First-principles data

Q: What does r²SCAN give for BaZrAs2 (barium zirconium arsenide) (P63/mmc, No. 194)?
A: The near-Fermi-level density of states (DOS, window half-width ≈ 0.2 eV) is 0.154 states/eV per atom.

Task: estimate the r²SCAN+rVV10 result for the Ag-Cu-Zn compound Ag2Cu3Zn (P4/mmm, No. 123).
Answer: near-Fermi-level density of states (DOS, window half-width ≈ 0.2 eV) 0.280 states/eV per atom

Task: estimate the r²SCAN result for Ca3InO (calcium indium oxide) (Pm-3m, No. 221).
Answer: near-Fermi-level density of states (DOS, window half-width ≈ 0.2 eV) 0.651 states/eV per atom

Q: What does r²SCAN give for the Pd-Cu-Sn compound Pd2CuSn4 (R-3m, No. 166) (at 2 GPa)?
A: The near-Fermi-level density of states (DOS, window half-width ≈ 0.2 eV) is 0.341 states/eV per atom.